* cubic Ge4Ni3PtRh4 [P-43m, No. 215]: optB86b-vdW D(E) averaged from about 0.4 eV below to about 0.4 eV above EF 0.479 states/eV per atom, ΔE_mix vs. F-43m RhPtGe and F-43m RhNiGe 9.888 meV per atom
* MgCo2P2 [I4/mmm], Fe substituting for Co, 1 in 10: r2SCAN D(E) averaged from about 0.4 eV below to about 0.4 eV above EF 0.503 states/eV per atom
* trigonal Co2FeMnNi8 [P-31m, No. 162]: MACE-MPA-0 (machine-learned potential) V/N 11.2 Å3/atom
* monoclinic CuNi2(001) slab [C2/c, No. 15], 4.0 Å slab: r2SCAN magnetic moment 0.51 Bohr magnetons per atom
* hexagonal Al5Ga(11-20) slab [P-6m2, No. 187], 7.1 Å slab: HSE06 calculated E_gap 0.00 eV
* orthorhombic Al4CaNi2Sc [Amm2, No. 38]: PBEsol K0 90 GPa
* Fe2Al3 [I4/mmm]: PBEsol V/N 12.1 Å3/atom
* tetragonal CoRh8 [I4/mmm, No. 139]: r2SCAN (remark: not the ground state) unit-cell edge length a 8.011 Å, unit-cell parameter c 3.781 Å, theoretical density 12.07 g/cm^3, mean distance to the closest neighbouring atom 2.646 Å, shortest interatomic distance d_min 2.637 Å
* tetragonal CaCuGa2Pt(100) slab [I-4m2, No. 119], 6.2 Å slab: HSE06 (remark: doubtful: it includes the strain energy of another functional's geometry) surface energy γ 0.97 J m⁻²
* rhombohedral Ge4Ni2Pd [R-3m, No. 166], neutral Ge vacancy (10-fold site), 28-atom simulation cell, with respect to the elemental phases: PBEsol E_f 1.30 eV
* AgPt, (110)-oriented slab, approximately 8 Å thick, {100} in cubic notation, with cadmium replacing the outermost silver: r2SCAN (remark: doubtful) E_vac − EF 4.69 eV
* tetragonal Al3PdSr [I4mm, No. 107]: MACE-MPA-0 (machine-learned potential) c44 40.00 GPa, Poisson's ratio νH in the Hill approximation 0.289, speed of sound (longitudinal, polycrystalline) 4.892 km s⁻¹, transverse elastic wave velocity in the polycrystal 2.664 km s⁻¹, θD from elastic constants 320.2 K
* Ca4Cu3Al [Pmm2], neutral Ca vacancy (next to 7 Cu), 32-atom cell, from the pure elements: PBEsol E_f 2.05 eV
* CePtSi [I41md], As substituting for Si, 25% As: mBEEF D(E) averaged from about 0.4 eV below to about 0.4 eV above EF 1.183 states/eV per atom, spin polarization near EF 56.18 %, total spin moment per cell 4.314 μB, maximum spin magnetic moment on a single atom 0.895 μB
* tetragonal GaIn2P2Sb(100) slab [I-4m2, No. 119], 6.3 Å slab: HISS calculated E_gap 0.49 eV
* tetragonal F7K3Si [P4/mbm, No. 127], neutral F vacancy (3-fold site), 44-atom simulation cell, with respect to the elemental phases: SevenNet-l3i5 (machine-learned potential) E_f 4.64 eV